HgZn3Te4 in Cm / MACE-MPA-0 (machine-learned potential) (remark: without LO-TO splitting) / highest zone-center phonon frequency: 168 cm-1
ScVFe2 in P4/mmm / PET-OMat-S (machine-learned potential) (remark: without LO-TO splitting) / highest zone-center phonon frequency: 363 cm-1
AlAgMg$_6$ in #139 / EAM (force field) (remark: doubtful: it relaxed to a cell whose proportions differ from the given one's by over 8%; without LO-TO splitting) / highest zone-center phonon frequency: 284 cm-1
Au$_3$O$_4$ in #14 / SevenNet-l3i5 (machine-learned potential) (remark: without LO-TO splitting) / highest zone-center phonon frequency: 505 cm-1
AlIn$_4$P$_3$Sb$_2$ in #119 / PET-OMat-S (machine-learned potential) (remark: without LO-TO splitting) / highest zone-center phonon frequency: 323 cm-1
Hf5In3 in P4/mmm / MACE-MPA-0 (machine-learned potential) (remark: without LO-TO splitting) / highest zone-center phonon frequency: 139 cm-1
Bi$_2$GaZr$_6$ in #189 / PBEsol (remark: without LO-TO splitting) / highest zone-center phonon frequency: 271 cm-1
KCdBiCl6 in P312 / MACE-MPA-0 (machine-learned potential) (remark: without LO-TO splitting) / highest zone-center phonon frequency: 237 cm-1
InAgAu$_2$ in #119 / PET-OMAD-S (machine-learned potential) (remark: without LO-TO splitting) / highest zone-center phonon frequency: 148 cm-1
Mg2Cd3Se2Te3 in Cm / PBEsol (remark: without LO-TO splitting) / highest zone-center phonon frequency: 272 cm-1
PtTa in #51 / PET-OMat-S (machine-learned potential) (remark: without LO-TO splitting) / highest zone-center phonon frequency: 179 cm-1
TiCoNi2Al2 in Cmmm / EAM (force field) (remark: without LO-TO splitting) / highest zone-center phonon frequency: 314 cm-1
Zr$_4$Hf$_4$Sc$_3$ in #71 / PET-OMat-S (machine-learned potential) (remark: without LO-TO splitting) / highest zone-center phonon frequency: 172 cm-1
ZrSc$_2$YSb$_2$ in #107 / MACE-MPA-0 (machine-learned potential) (remark: without LO-TO splitting) / highest zone-center phonon frequency: 229 cm-1
CaY2Au2CuIn3 in Amm2 / PBEsol (remark: without LO-TO splitting) / highest zone-center phonon frequency: 198 cm-1
Cd$_6$SSe$_4$Te in #5 / PBEsol (remark: without LO-TO splitting) / highest zone-center phonon frequency: 258 cm-1